{"formula": "Ga4SnSb2Te", "sg": "I-4, no. 82", "xc": "Meep, on r2SCAN with the gap of HSE06", "efficiency of a flat lens's zone at 365 nm [%]": 11.3}